r2SCAN+rVV10 gives Rb3Cu2PuCl9 [C2/m] a magnetic moment at the Cu site of -0.29 Bohr magnetons and a magnetic moment at the Pu site of 4.49 Bohr magnetons.

r2SCAN predicts that CoRhAs [Pnma] has a magnetic moment at the Co site of 0.85 Bohr magnetons and a magnetic moment at the Rh site of 0.06 Bohr magnetons.

r2SCAN+U gives K2TlPuBr6 [P21/c] a magnetic moment at the Pu site of 4.81 Bohr magnetons.

r2SCAN predicts that Zr3Co2Rh [Cmmm] has a magnetic moment at the Co site of 1.60 Bohr magnetons and a magnetic moment at the Rh site of 0.19 Bohr magnetons.

r2SCAN+U+rVV10 predicts that KNiInCl6 [P312] has a magnetic moment at the Ni site of 1.69 Bohr magnetons and a magnetic moment at the Cl site of 0.04 Bohr magnetons.

r2SCAN gives Ti2Fe3Si [P63/mmc] a magnetic moment at the Ti site of -0.83 Bohr magnetons and a magnetic moment at the Fe site of 2.14 Bohr magnetons.

r2SCAN gives HfNbRu2 [P4/mmm] a magnetic moment at the Ru site of 0.16 Bohr magnetons.

r2SCAN+U predicts that Li2Cr(PO4)2 [Cc] has a magnetic moment at the Cr site of 1.76 Bohr magnetons.